Computed values

r²SCAN ΔSCF on r²SCAN+rVV10 geometries predicts that a surface Cu atom (bonded to 9 Cu, and to Ge of the adsorbate; level with the adsorbate-free surface's top heavy atom; one of 2 alike) beside reacted GeH4 (split into GeH3 (on Cu) and H (on Cu)) on bare Cu(111) (coverage 1.14 per nm²) (remark: its lab check passed, but had no case like this; other products may be lower) has a core-level Cu 2p3/2 binding energy (from the Fermi level, calibrated to one measured line) of 932.71 eV, a core-level Cu 2p3/2 binding-energy shift (relative to the substrate's own line) of -0.10 eV, an initial-state part of the Cu 2p3/2 shift (relative to the substrate's own line) of -0.17 eV and a final-state (screening) part of the Cu 2p3/2 shift (relative to the substrate's own line) of 0.07 eV.